1. Y3Pt2Ni(010) surface (space group No. 11), t_film = 8.7 Å: r2SCAN surface energy 1.42 J/m^2
2. RuSb(010) surface (space group No. 62), t_film = 5.7 Å: HSE06 (remark: doubtful: it includes the strain energy of another functional's geometry) surface energy 1.76 J/m^2
3. Y4Zn3Sn(10-10) surface (space group No. 166), t_film = 4.4 Å: WC (remark: doubtful: it includes the strain energy of another functional's geometry) surface energy 1.41 J/m^2
4. ZrGe3 (space group Cmcm), (001) surface, 9.6 Å film: PET-OMat-S (machine-learned potential) surface energy 0.94 J/m^2
5. Cr8N(100) surface (space group No. 136), t_film = 4.1 Å: PBEsol surface energy 3.33 J/m^2
6. HfZrMoZn(110) surface (space group No. 216), t_film = 7.0 Å: HSEsol+SOC (remark: doubtful: it includes the strain energy of another functional's geometry) surface energy 2.15 J/m^2
7. ζ-V4C3(11-20) surface, t_film = 4.3 Å: SevenNet-0 (machine-learned potential) surface energy 3.16 J/m^2
8. Mg2IrZn2(001) surface (space group No. 15), t_film = 13.2 Å: r2SCAN surface energy 1.24 J/m^2
9. BaScAuTe3 (space group P21/m), (110) surface, 11.5 Å film: PBEsol surface energy 0.43 J/m^2
10. zircon-type BiVO4(100) surface, t_film = 3.7 Å: HSE06 surface energy 0.32 J/m^2
11. Ag2InGaTe4 (space group I-42m), (100) surface, 12.5 Å film: PBEsol surface energy 0.49 J/m^2
12. CaPtSiGe2 (space group I4mm), (100) surface, 8.7 Å film: r2SCAN+SOC (remark: doubtful: it includes the strain energy of another functional's geometry) surface energy 0.82 J/m^2
13. Sn2Si5C(010) surface (space group No. 8), t_film = 9.6 Å: PET-OMAD-S (machine-learned potential) surface energy 1.13 J/m^2
14. MgLa2Al(110) surface (space group No. 225), t_film = 10.8 Å: HSE12s (remark: doubtful: it includes the strain energy of another functional's geometry) surface energy 0.89 J/m^2
15. Sc5Co2In4(100) surface (space group No. 55), t_film = 3.7 Å: SevenNet-l3i5 (machine-learned potential) surface energy 0.95 J/m^2
16. Zn2SnSiN4(110) surface (space group No. 31), t_film = 8.4 Å: r2SCAN surface energy 1.72 J/m^2
17. CaPtGe (space group Imm2), (100) surface, 4.3 Å film: r2SCAN+rVV10 (remark: doubtful: it includes the strain energy of another functional's geometry) surface energy 1.17 J/m^2
18. SrMg2PtIn(100) surface (space group No. 107), t_film = 6.6 Å: HSE06 (remark: doubtful: it includes the strain energy of another functional's geometry) surface energy 0.79 J/m^2
19. ordered Rb0.5K0.5N2(010) surface (space group No. 12), t_film = 8.9 Å: PBEsol surface energy 0.26 J/m^2
20. Hf3N(11-20) surface (space group No. 182), t_film = 13.8 Å: r2SCAN surface energy 2.81 J/m^2
21. Mg2HgZn2Se5 (space group I-4m2), (100) surface, 8.3 Å film: SOGGA (remark: doubtful: it includes the strain energy of another functional's geometry) surface energy 0.39 J/m^2
22. Ag5Cu2(101) surface (space group No. 139), t_film = 11.3 Å: PBEsol surface energy 1.28 J/m^2
23. Ti2TaNbC4(110) surface (space group No. 99), t_film = 4.4 Å: GAM (remark: doubtful: it includes the strain energy of another functional's geometry) surface energy 1.47 J/m^2
24. LaAg4Al2(100) surface (space group No. 139), t_film = 3.5 Å: MS-B86bl (remark: doubtful: it includes the strain energy of another functional's geometry) surface energy 1.12 J/m^2